Computed values

- WMoS₄ (tungsten molybdenum sulfide), free-standing 2D crystal: HSE06@PBE E_vac − E_CBM 3.6 eV
- ZnSn₅O₆ (zinc tin oxide), free-standing 2D crystal: PBE (remark: doubtful) E_vac − E_CBM 2.0 eV
- Al₄TeSeS₂, free-standing 2D crystal: r2SCAN (remark: doubtful) E_vac − E_CBM 3.8 eV
- CdInAlSe₄ (cadmium indium aluminum selenide), free-standing 2D crystal: PBE E_vac − E_CBM 4.6 eV
- Mo₃S₄Se₂, free-standing 2D crystal, +0.5% in-plane biaxial strain: HSE06@PBE (remark: doubtful) E_vac − E_CBM 3.8 eV
- CdTeMoO6, sheet, -1.5% uniaxial strain in its plane, at right angles to a shortest lattice vector: PBEsol E_vac − E_CBM 4.8 eV
- HfS₂ (hafnium sulfide), free-standing 2D crystal, in-plane uniaxial ε = +3%, ⊥ shortest lattice translation, other dimensions kept constant: PBEsol E_vac − E_CBM 5.2 eV
- GaS (gallium sulfide), free-standing 2D crystal, +1.2% in-plane biaxial strain: PBE E_vac − E_CBM 4.3 eV
- CaCl₂ (calcium chloride), free-standing 2D crystal, +3% in-plane uniaxial strain perpendicular to the shortest lattice vector: r2SCAN+D3(BJ) E_vac − E_CBM 2.1 eV
- ScSb₃Se₃Te₃, free-standing 2D crystal: r2SCAN E_vac − E_CBM 4.4 eV
- HSnPO₃, free-standing 2D crystal: HSEsol E_vac − E_CBM 1.7 eV
- PbO (lead oxide), free-standing 2D crystal, εxx = +2%, other strain components zero, x ∥ shortest lattice vector: PBEsol E_vac − E_CBM 2.1 eV